DFT results

Calculations on the H_i–Hf_La pair in A-type La2O3 (charge state +2, C1 symmetry) with PBEsol at r2SCAN's lattice yield a bond length H-O (at the defect) of 1.012 Å and a distance H···O (to the nearest acceptor that the defect's H faces) of 1.619 Å.

With HSE06 at r2SCAN's lattice, we obtain for the H_i–Va_Sc pair in C-type Sc2O3 (charge state -2, C1 symmetry) a bond length H-O (at the defect) of 0.979 Å and a distance H···O (to the nearest acceptor that the defect's H faces) of 1.947 Å.